dimerized Si$_{0.5}$Ge$_{0.5}$(100)-(2×1) with all dimer atoms singly capped by hydrogen, etch step (*Ge)(*GeH)(*Si)SiF + HF(g) → (*Ge)(*GeH)SiF2 + *SiH (HF breaking the Si-Si back bond), Si site with initial bond lengths Si–F 1.61 Å, Si–Si 2.36 Å, Si–Ge 2.40 and 2.46 Å, cleavage of the 2.36 Å bond, 1.22 nm² surface cell by r2SCAN+rVV10 (remark: one random arrangement of the alloy) → out-of-plane dipole change per cell at the transition state (relative to the surface before reaction, positive outwards) -0.10 e Å, partial atomic charge (Hirshfeld) of the reacting F in the transition structure -0.16 e, partial atomic charge (Hirshfeld) of the reacting H in the transition structure 0.02 e, dipole change Δμ per cell along the outward surface normal (adsorbed-product state minus starting surface) -0.09 e Å